Crystal & Symmetry & Case & Method & Time of maximum potential energy [fs] & Recoil atom displacement at peak potential energy [Å] & Shortest B-B interatomic distance in the supercell during the trajectory [Å] & Minimum B–N distance reached in the cell [Å] & Shortest N-N interatomic distance in the supercell during the trajectory [Å] \\
\hline
BN & F4̄3m & N recoil, individual trajectory, 184-atom cell, T = 0 K, struck atom bound to 4 B atoms and given 32.6 eV of kinetic energy, directed about 3° from [111] and 68° from the direction of a bonding partner, B atom 4.7 Å forward along the recoil axis at a lateral offset of 0.2 Å & r2SCAN molecular dynamics & 34.4 & 2.66 & 2.17 & 1.23 & 1.22 \\